With DFT (PBE), we obtain for SnGeC14 (P-42m) a bulk modulus K of 291 GPa.